Simulation summary

r²SCAN predicts that O_i near the SiO2/Si(001) interface at a biaxial strain of ε = +1.5% (8.3 Å into the Si from interface 1, bonded to 2 Si at charge 0) (remark: one site in one model; shallow levels aren't counted) has a thermodynamically stable charge state across the entire band gap of Si of 0.00 e.